According to LDA, CaMnN2 in P63/mmc (no spin) (remark: doubtful: it includes the strain energy of another functional's geometry) has an energy relative to the FM-initialized state of 283.1 meV per Mn atom.